crystal & symmetry & system & method & remark & density of electronic states g(E) within roughly 0.2 eV on either side of the Fermi level [states/eV per atom] \\
\hline
tetragonal Sn$_4$PSe$_3$ & I4/mmm & - & LDA & - & 0.423 \\
Sc$_3$PdGa$_2$ & - & (101)-oriented film, t$_{film}$ ≈ 9 Å, surface ∥ parent {310}_cubic & PBEsol & - & 0.786 \\
orthorhombic NbCo & Pnma & (001) slab, t$_{film}$ = 7.5 Å & HSE06 & - & 0.604 \\
orthorhombic Mg$_2$PtPd$_3$ & Cmmm & (100) slab, t$_{film}$ = 4.0 Å & r2SCAN+SOC & doubtful & 0.653 \\
Hf3PtAl3Ge2 & P-62m & - & HSE06 & - & 0.479 \\
Ti$_2$NbCo & - & (110)-oriented film, about 8 Å thick, orientation given in the ordered crystal's axes, with nickel in place of the outermost cobalt & BEEF-vdW & - & 1.330 \\
CoCrP2 & P21/m & (001) surface, 11.6 Å film & HSE03 & - & 0.552 \\
tetragonal Sc$_3$TiIr$_4$ & P4/mmm & - & HSE06 & - & 0.289 \\
Ba3Sr2Ca & Cmmm & - & rMS-RPBEl & - & 1.423 \\
tetragonal ScAlGe & I4/mmm & - & WC & - & 0.416 \\
Ni$_3$Bi$_2$Te$_2$ & - & (001)-oriented film, about 12 Å thick, orientation given in the ordered crystal's axes, with antimony in place of the outermost bismuth & HSE06 & - & 0.456 \\
orthorhombic Hf$_3$TiIn & Cmcm & (001) slab, t$_{film}$ = 4.4 Å & PBEsol & - & 1.216 \\